{"formula": "Sn3Sc5S", "sg": "P6_3/mcm", "xc": "r2SCAN", "remark": "metallic, and in good metals electrons carry most of the heat", "bulk over shear modulus": 1.36, "longitudinal sound speed [km/s]": 5.61, "transverse sound speed [km/s]": 3.42, "mean sound speed [km/s]": 3.77, "Debye temperature [K]": 403, "minimum lattice thermal conductivity [W/(m K)]": 0.89}
{"formula": "monoclinic titanium(IV) bromide", "xc": "r2SCAN+rVV10", "distance to the next valence band [eV]": 0.00}